Computed values

Formula & Space group & System & Functional & Result \\
\hline
monoclinic MoReS$_{4}$ & Cm, monoclinic & 2D sheet, 2-layer-thick film & vdW-DF-cx & DOS near E$_{F}$ (about ±0.2 eV) 0.465 states/eV per atom \\
rhombohedral MgCdZn$_{3}$Se$_{5}$ (11-20) & R3m, rhombohedral & thickness t = 4.1 Å & PBE+D3 & surface energy 0.50 J/m2 \\